Calculated properties

Q: What does r²SCAN give for RbTlMo2O8 [P-3m1]?
A: The hull distance is 17 meV atom⁻¹, the atomisation energy per atom is 4.95 eV per atom, the crystal density is 4.33 g/cm^3 and the formation energy per atom including spin-orbit coupling is -1.871 eV per atom.

Task: estimate the r2SCAN+U result for TaRhMnO$_{6}$ [No. 102].
Answer: atomic volume 11 A^3/atom

Task: estimate the r²SCAN result for Mg2Ag2Bi [P4/mbm].
Answer: reflectivity for light of wavelength 450 nm 75 %, reflectivity for light of wavelength 550 nm 79 %, reflectivity for light of wavelength 633 nm 77 % and reflectivity for light of wavelength 650 nm 76 %

Q: What does r2SCAN+rVV10 give for C$_{15}$H$_{10}$CsNO$_{5}$ [No. 4]?
A: The average Bader volume per Cs atom is 36.4 Å3, the average Bader volume per C atom is 9.0 Å3, the average Bader volume per O atom is 17.3 Å3, the average Bader volume per N atom is 10.9 Å3 and the average Bader volume per H atom is 6.1 Å3.

Task: estimate the r²SCAN result for Al8Ge [I4/mmm].
Answer: absorptive part of the interband relative permittivity at 3 eV 7.6 and absorptive part of the interband relative permittivity at 5 eV 1.5

Task: estimate the r²SCAN result for tetragonal ErLiO$_{2}$.
Answer: ΔH$_{f}$ -3.2 eV per atom

Q: What does r2SCAN+rVV10 give for ThCaRb$_{2}$Se$_{4}$ [No. 10]?
A: The DOS effective mass m$_{d}$* of the conduction band is 0.98 m_0, the electron effective density of states (Nc) at room temperature is 2.4e+19 per cm³, the energy offset of the second conduction band from the first is 0.85 eV, the effective mass (holes) is 1.4 m_0, the hole DOS effective mass is 1.9 m_0 and the VB effective density of states at room temperature is 6.6e+19 per cm³.

Task: estimate the r²SCAN result for In$_{6}$PtGe$_{2}$O$_{9}$ [No. 225].
Answer: average electron effective mass 0.24 m_0

Task: estimate the r²SCAN result for ZnZr$_{3}$Hf$_{3}$Sb$_{2}$ [No. 189].
Answer: elastic tensor component C$_{11}$ 224 GPa, elastic tensor component C$_{12}$ 82.0 GPa, elastic tensor component C$_{13}$ 81.2 GPa, elastic tensor component C$_{33}$ 171 GPa and elastic tensor component C$_{44}$ 81.9 GPa

Task: estimate the r²SCAN result for AgInPd2Sc4 [R-3m].
Answer: minimum Sc–Ag interatomic distance 2.85 Å, minimum Sc–Pd interatomic distance 2.87 Å and minimum Sc–In interatomic distance 2.97 Å

Task: estimate the r²SCAN result for Ga$_{3}$RuY$_{2}$ [No. 194].
Answer: bare intraband plasma frequency ħω_p 2.39 eV, lowest principal unscreened plasma frequency 2.07 eV, lowest-energy plasmon 14.64 eV, absorptance averaged over the solar spectrum in the opaque limit 46 %, visible transmittance T$_{vis}$ at a film thickness of 10 nm 24 % and hyperbolic spectral bandwidth Δ(ħω) 0.00 eV

Q: What does HSE06 give for Y$_{8}$GeTe$_{4}$Se$_{3}$ [No. 166]?
A: The computed band gap in the presence of spin-orbit coupling is 0.00 eV.